* ZrSnSe₄ [P2/m, #10]: optB88-vdW density of states within about 0.2 eV of the Fermi level 0.279 states/eV per atom, shear modulus (Hill average) 14.82 GPa, Young's modulus (Hill average) 38.57 GPa, Poisson's ratio (Hill average) 0.301
* ThPb [R3̄m, #166], (112̄0) face, 8.7 Å film: r2SCAN+SOC density of states within about 0.2 eV of the Fermi level 0.679 states/eV per atom